First-principles data

fourth transition state in the aqueous oxidation of the Ga-As bond of Ga(OH)2(H2O)-AsH2 (a cluster model of GaAs) by HO2⁻, 3 further explicit waters, etchant at 1 mol/L, multistep oxidation; at this point: Ga-As breaks and 2 H transfers by ωB97M-V/SMD//B3LYP-D4 -> Ga-As Wiberg bond order (bond to the leaving group) 0.57, intrinsic atomic orbital charge on the central Ga 1.14 e, intrinsic atomic orbital charge on the leaving As 0.79 e